Simulation summary

We ran GGA-PBEsol on a neutral tungsten antisite on the molybdenum site (site 1 of 2) in TaWMo<sub>2</sub>N<sub>4</sub> (C2, monoclinic) (24-atom supercell, referenced to the pure elements) and found that its ΔE<sub>f</sub> is 0.4 eV.
We ran GGA-PBEsol on neutral oxygen at an interstitial site in SnPt<sub>3</sub>SSe<sub>7</sub> (P3m1, trigonal) (48-atom supercell, referenced to the pure elements) (remark: doubtful: it includes the strain energy of another functional's geometry) and found that its ΔE<sub>f</sub> is -0.3 eV.
We ran r2SCAN meta-GGA on a neutral copper vacancy (next to 5 Al, 6 Cu and 1 Ga) in Cu<sub>7</sub>GaAl<sub>4</sub> (P-1, triclinic) (24-atom supercell, referenced to the pure elements) and found that its ΔE<sub>f</sub> is 0.9 eV.
We ran BEEF-vdW on a neutral cesium interstitial in Cs<sub>2</sub>AuBi (Cmcm, orthorhombic) (32-atom supercell, referenced to the pure elements) (remark: doubtful: it includes the strain energy of another functional's geometry) and found that its ΔE<sub>f</sub> is 1.5 eV.
When a neutral oxygen vacancy in SrNbO<sub>3</sub> (R-3c, rhombohedral) (40-atom supercell, referenced to the pure elements) is calculated with GGA-PBEsol (remark: doubtful), the ΔE<sub>f</sub> is 6.0 eV.
When a neutral gold antisite on the sulfur site in AuCoS<sub>2</sub> (P2/c, monoclinic) (32-atom supercell, referenced to the pure elements) is calculated with GGA-PBEsol, the ΔE<sub>f</sub> is 1.9 eV.
When a neutral calcium vacancy (site 1 of 3) in Ca<sub>5</sub>MnSe<sub>6</sub> (C2/m, monoclinic) (36-atom supercell, referenced to the pure elements) is calculated with r2SCAN meta-GGA, the ΔE<sub>f</sub> is 6.1 eV.
When a neutral platinum antisite on the magnesium site (next to 7 Pt and 1 Rh) in Mg<sub>3</sub>RhPt<sub>2</sub> (P-3m1, trigonal) (48-atom supercell, referenced to the pure elements) is calculated with rev-vdW-DF2 (remark: doubtful: it includes the strain energy of another functional's geometry), the ΔE<sub>f</sub> is 1.7 eV.
When a neutral nickel antisite on the iron site (next to 1 Co and 11 Ni) in Fe<sub>4</sub>CoNi<sub>11</sub> (C2/m, monoclinic) (48-atom supercell, referenced to the pure elements) is calculated with PET-OMat-S (machine-learned potential), the ΔE<sub>f</sub> is 0.4 eV.
We ran HSE06 hybrid DFT on a neutral Ga vacancy (site 2 of 2) in InGaAs2 (I-42m) (32-atom cell, from the pure elements) (remark: doubtful: it includes the strain energy of another functional's geometry) and found that its ΔE<sub>f</sub> is 4.2 eV.
When a neutral nickel vacancy in Zr<sub>2</sub>Ni<sub>2</sub>Sn (P4<sub>2</sub>/mnm, tetragonal) (40-atom supercell, referenced to the pure elements) is calculated with GGA-PBEsol, the ΔE<sub>f</sub> is 1.5 eV.
When a neutral Te vacancy in ZrTeSe4 (C2/m) (36-atom cell, from the pure elements) is calculated with rVV10 (remark: doubtful: the cell, or its vacuum, may be too small for this result), the ΔE<sub>f</sub> is 1.0 eV.